compound, case, method, remark, quadrupole coupling constant C_Q of ¹¹⁵In [MHz], electric field gradient asymmetry parameter
amorphous oxide with a metal composition of In:Ga:Zn = 10:1:1, "In atom (with a share of the trapped electrons; neighbours O at 2.14, 2.14, 2.15 and 2.16 Å; nearest metal In at 3.13 Å; 1.84 Å from the defect) at an O vacancy (charge 0; the missing O was bonded to 3 In; nearest metals In at 1.8 Å, In at 2.3 Å, In at 2.3 Å, In at 3.1 Å and In at 3.6 Å)", LAK on r2SCAN geometries, "such values missed their lab check, which had only other elements; a learned potential made the glass; it may ionize in a larger cell", 236, 0.59
"a-InGaZnO4 (low density, 5.53 g/cc)", "In atom (bonded to 5 O; 3.95 Å from the defect) at interstitial H (charge +1; as a hydroxyl; nearest metals Zn at 2.5 Å, Ga at 2.7 Å, In at 2.8 Å, Zn at 2.9 Å and Zn at 3.0 Å)", r2SCAN, "such values missed their lab check, which had only other elements; a learned potential made the glass", 303, 0.52